First-principles data

We ran hybrid DFT (HSE06) on Zr incorporated on the Hf sublattice neighboring C incorporated on the O sublattice (ZrHf–CO) in ferroelectric orthorhombic hafnium oxide (charge +1, spin 1/2, on the O site with 4 Hf at a mean 2.18 Å, about C1 symmetry, nucleus: O with 1 C at 1.43 Å, 3 Hf at 2.13 to 2.74 Å and 1 Zr at 2.18 Å, 1.43 Å from the atom with the most spin) (remark: the electron may be partly the host's own) and found that its isotropic part of the ¹⁷O hyperfine tensor is -12.0 MHz, its A_dip(¹⁷O) (A∥ = A_iso + 2A_dip) is -18.5 MHz, its e²qQ/h for ¹⁷O is -7.90 MHz, its ηQ is 0.14, its Voronoi spin population of the atom is 0.103 electrons and its s-orbital spin population in the atom's PAW sphere is 0.002 electrons. We ran hybrid DFT (HSE06) on N incorporated on the O sublattice neighboring F incorporated on the O sublattice (NO–FO) in sapphire (alumina) (charge -1, spin 1/2, about C1 symmetry, nucleus: O with 4 Al at 1.82 to 2.11 Å, 2.11 Å from the atom with the most spin) (remark: this charge is never the stable one) and found that its isotropic part of the ¹⁷O hyperfine tensor is -89.6 MHz, its A_dip(¹⁷O) (A∥ = A_iso + 2A_dip) is -5.32 MHz, its e²qQ/h for ¹⁷O is 2.25 MHz, its ηQ is 0.40, its Voronoi spin population of the atom is 0.048 electrons and its s-orbital spin population in the atom's PAW sphere is 0.009 electrons. We ran DD-PBE0 on HSE06 geometries on Se incorporated on the O sublattice (SeO) in monoclinic zirconia (P2_1/c, no. 14) (charge -1, spin 1/2, on the O site with 3 Zr at a mean 2.09 Å, about C1 symmetry, nucleus: O with 4 Zr at 2.15 to 2.27 Å, 2.27 Å from the atom with the most spin) and found that its isotropic part of the ¹⁷O hyperfine tensor is 1.72 MHz, its A_dip(¹⁷O) (A∥ = A_iso + 2A_dip) is -1.99 MHz, its e²qQ/h for ¹⁷O is -0.81 MHz and its Voronoi spin population of the atom is 0.023 electrons.